dissociation of adsorbed BH3 into adsorbed BH2 and H on B-precovered Ru(0001) (23.6 B atoms per nm²), 1.02 nm² of surface per periodic cell
functional: harmonic transition-state theory on optB88-vdW//rev-vdW-DF2
remark: the same calculation in rev-vdW-DF2 missed its lab check on clean surfaces' barriers; the layer has a lower arrangement that the search missed; the saddle has no imaginary mode on a rigid slab; counts from the reactant's rearranged layer; the top may be too high, as its layer is in a higher form than the reactant's; the search may have missed a lower arrangement of the layer
log10 of the probability of reaction per surface impingement from the gas at 300 °C: 0.0